Crystal, Symmetry, Method, Result
C12H13NOS, P21, r2SCAN+rVV10, mean atoms-in-molecules (AIM) basin volume for C 9.5 Å^3; mean atoms-in-molecules (AIM) basin volume for H 6.4 Å^3; mean atoms-in-molecules (AIM) basin volume for O 17.6 Å^3; mean atoms-in-molecules (AIM) basin volume for N 10.7 Å^3; mean atoms-in-molecules (AIM) basin volume for S 31.8 Å^3
intermetallic Pd4Sn3, No. 139, DFT-r2SCAN, mean atoms-in-molecules (AIM) basin volume for Pd 17.9 Å^3; mean atoms-in-molecules (AIM) basin volume for Sn 17.9 Å^3